ZrHfSi$_2$ (space group Pmc2$_1$) was studied in MS-PBEl (remark: doubtful: it includes the strain energy of another functional's geometry), where its ΔH$_{mix}$ relative to HfSi (Pnma) and ZrSi (Pnma) equals 1.998 meV/atom.